Computed values

compound  space group  functional  remark  highest zone-center phonon [cm-1]
Cd₃SSe₃TeZn₂  Cm  CHGNet 0.3.0+D3(BJ) (machine-learned potential)  without LO-TO splitting  242